r²SCAN gives Sc4TeS4 in I4/m a bulk elastic modulus of 79 GPa.
r2SCAN+rVV10 gives MgIn2S4 in Imma, #74 a bulk elastic modulus of 77 GPa.
r²SCAN gives CaSm2Ga2O7 in Cc, #9 a bulk elastic modulus of 160 GPa.
r²SCAN predicts that Co2Pt3Ge3 in Pbam has a bulk elastic modulus of 159 GPa.